According to r²SCAN, ZrAl$_{8}$C$_{7}$ [R$\bar{3}$m] has a cell volume per atom of 12 Å³/atom. At the r²SCAN level, Ti$_{2}$Cu$_{3}$ [I4/mmm] (remark: the magnetic order is undecided) shows a total magnetic moment per atom of 0.0 μB/atom. According to r²SCAN, Pb$_{2}$Ti$_{3}$O$_{8}$ [C2/m] has a formation energy of -2.7 eV/atom. At the HSE06 level, CuAsO$_{3}$ [R$\bar{3}$] shows a calculated energy gap of 0.8 eV. At the r2SCAN+rVV10 level, Pd4AuIn3 [P4/mmm] shows a shear elastic modulus of 29 GPa and an elastic modulus of 82 GPa. According to r²SCAN, Ta$_{3}$O$_{7}$F [Cmmm] has a bulk modulus B of 256 GPa. At the HSE06 level, pyrochlore La2Hf2O7 [Fd-3m] shows a calculated energy gap of 6.0 eV. Measurements on La2Hf2O7 (Fd-3m) find a band gap of 5.6 eV (film, photoconductivity). According to HSE06, Al$_{2}$GeO$_{5}$ [I4$_{1}$/amd] has a calculated energy gap of 5.8 eV.